Calculated properties

DFT-r2SCAN gives an O atom (bonded to 3 In and 1 Zn; 2.78 Å from the defect) at interstitial H (charge +1; as a hydroxyl; nearest metals In at 2.5 Å, Zn at 2.5 Å, Zn at 2.7 Å, Zn at 2.7 Å and In at 2.7 Å) in amorphous InGaZnO$_4$ quenched at 270 K/ps (remark: such values missed their lab check; a learned potential made the glass) a ¹⁷O quadrupole coupling constant (C_Q) of 2.66 MHz and an electric-field-gradient (EFG) asymmetry η of 0.34.